Computed values

Crystal & Space group & Method & Formation enthalpy [eV/atom] & observed \\
\hline
EuIr$_2$Si$_2$ & I4/mmm, no. 139 & vdW-DF2 & -0.82 & - \\
CsSCN & Pnma, no. 62 & r²SCAN & -0.56 & formation enthalpy = -50 kcal/mol (298 K, thiocyanate) \\
Cs2SnI6 & Fm-3m & r2SCAN+rVV10, corrected for spin-orbit coupling & -1.07 & - \\
alpha-Fe$_2$O$_3$ & R$\bar{3}$c, no. 167 & HSEsol & -1.80 & formation enthalpy = -825.5 kJ/mol (298 K) \\
beta-NiS & - & RPBE & -0.27 & formation enthalpy = -82 kJ/mol (millerite, 298.15 K) \\
Mo2C & Pbcn & r2SCAN-L & -0.12 & formation enthalpy = -52.3 kJ/mol (orthorhombic, 298 K) \\
K2ZnSn2Se6 & P4/ncc & DFT-LDA & -0.69 & - \\
Pb2NbO2(SeO3)2Cl & P21 & r²SCAN & -1.58 & - \\
InAlP2 & I-42d & GGA-PBE & -0.44 & - \\
cubic HgF$_2$ & - & LAK & -1.70 & formation enthalpy = -400 kJ/mol (298 K) \\
atokite (Pd$_3$Sn) & - & DFT-LDA & -0.54 & - \\
tetragonal PtS & - & revPBE & -0.39 & formation enthalpy = -0.423 eV/atom (cooperite) \\
Hf2InC MAX phase & P63/mmc & r2SCAN+D3 & -0.84 & - \\
Sr$_2$ZnSn$_2$OS$_6$ & P$\bar{4}$2$_1$m, no. 113 & HSE & -1.33 & - \\
OsTe$_2$ & Pa$\bar{3}$, no. 205 & vdW-DF3-opt2 & -0.06 & - \\
NbAu$_2$ & P6/mmm, no. 191 & BLYP & -0.12 & - \\